With DFT (LDA), we obtain for monoclinic GdNbO4 an orientationally averaged effective hole mass (harmonic average) of 1.633 mₑ and a highest spin magnetic moment among all atomic sites of 6.870 μB.
Calculations on v_Ti× in TiV2Ir in P42/mmc, No. 131 (32-atom cell, μi = μi(pure element)) with hybrid DFT (HSE06) (remark: doubtful: it includes the strain energy of another functional's geometry) yield a formation enthalpy of 2.47 eV.
With r2SCAN+D3(BJ), we obtain for a free-standing 2D crystal of CdI2-type SiS2 (1-layer slab) a cleaving energy of 0.32 J/m2.
With HSE06+SOC, we obtain for Co_Al in AgCdAlTe3 in Cm, No. 8 (1 out of 6) (remark: doubtful: the cells may be in different spin or electronic states, so their differences needn't come from the stated change) a calculated largest gap near EF of 0.871 eV.
Calculations on a neutral O vacancy in FrAsTeO6 in P312 (27-atom cell, from the pure elements) with DFT-PBEsol (remark: doubtful: the cell isn't fully relaxed) yield a formation enthalpy of 2.06 eV.
With DFT (r2SCAN), we obtain for Eu_Ba in KBa4Bi3O in Fmmm, No. 69 (1 out of 16) (remark: doubtful: it includes the strain energy of another functional's geometry) a substitution energy of 0.21 eV.
Calculations on Sr3TaNbO8 in R3m, No. 160 with GW (G0W0 from HSE06) yield a strong optical absorption onset E_onset at 10 μm⁻¹ of 7.160 eV, a reflectivity at 589 nm of 8.934 %, a refractive index n (λ = 589 nm) of 1.853, an absorption index k at 589 nm of 0.000, a refractive index n (λ = 193 nm) of 2.269 and an absorption index k at 193 nm of 0.000.
Calculations on Cd_Ta in monoclinic LaTaO4 in P21/c, No. 14 (1 out of 4) with SCAN0 yield a calculated largest gap near EF of 2.310 eV, a calculated E_LUMO − E_HOMO of 2.184 eV, a total spin magnetic moment of the cell of 2.997 μB and a highest spin magnetic moment among all atomic sites of 0.698 μB.
Calculations on V_Se× (site 1 of 2) in Cr4BiSe8 in R-3m, No. 166 (26-atom cell, μi = μi(pure element)) with DFT (r2SCAN) yield a formation enthalpy of 1.07 eV.
With optB86b-vdW, we obtain for CoAl4 in I4/mmm, No. 139 a N(E) within ~0.4 eV of EF of 0.443 states/eV per atom.
With HISS, we obtain for CaMg5As4(11-20) in P-3m1, No. 164 (6.4 Å thin film) an ionization energy of 5.06 eV.
With DFT-PBEsol, we obtain for V_As× in Na4BaAs2 in R-3m, No. 166 (28-atom cell, μi = μi(pure element)) a formation enthalpy of 2.89 eV.
With DFT-PBEsol, we obtain for a (110) film of MgTiCuIn (about 11 Å thick, with Al for the outermost In) a net spin moment of 0.15 μB per atom.
With DFT (r2SCAN), we obtain for GaAl2As3 in Pm, No. 6 a formation energy per atom of -0.57 eV per atom.
With r2SCAN+rVV10, we obtain for a neutral S-on-Te antisite (site 2 of 2) in TeS in P212121 (32-atom cell) a calculated largest gap near EF of 1.129 eV and a calculated E_LUMO − E_HOMO of 1.129 eV.
Calculations on T-YNbO4(0 0 1) (5.4 Å thin film) with hybrid DFT (HSE06) yield a calculated Eg of 5.94 eV. As measured, bulk YNbO4 (C2/c) has an optical gap of 4.3 eV (luminescence excitation spectrum).
With DFT-PBEsol, we obtain for Pb_Ge (site 1 of 3) in ordered Sn0.4Ge0.3Si0.3 in Cm, No. 8 (1 out of 9) a substitution energy of 0.36 eV.
With DFT (r2SCAN), we obtain for N_O (next to 2 Pt and 1 Ti) in TiPtO4 in I41md, No. 109 (1 out of 24) a substitution energy of 3.03 eV.
Calculations on Mg6CuZn(1 0 0) in I4/mmm, No. 139 (11.0 Å thin film) with HISS yield a work function Φ of 3.93 eV.
Calculations on Zr_Hf× in Hf2ZrC2N in P-3m1, No. 164 (calculated in a cell of 24 atoms) with rev-vdW-DF2 yield a N(E) within ~0.4 eV of EF of 0.163 states/eV per atom.
Calculations on W5Ag3 in Immm with DFT-PBEsol yield a lowest ω_opt(Γ) (< 0 if imaginary) of 41.01 1/cm.
Calculations on Zr_Np in NpH2 in Fm-3m, No. 225 (1 out of 8) with DFT-PBEsol (remark: not the ground state) yield a unit cell dimension a of 5.098 angstrom, a ⟨d⟩ from the doped site to its 8 NNs of 2.078 angstrom and a relative change in mean atomic volume of -2.513 %.
Calculations on V_Sb× (site 2 of 4) in ordered GaAs0.125Sb0.875 in Amm2, No. 38 (32-atom cell, μi = μi(pure element)) with DFT (r2SCAN) yield a formation enthalpy of 3.11 eV.
Calculations on Ti3Cr2N5 in Immm with DFT-PBEsol yield a N(E) within ~0.2 eV of EF of 0.343 states/eV per atom, a DOS spin polarization near EF of -23.84 % and a highest spin magnetic moment among all atomic sites of 1.854 μB.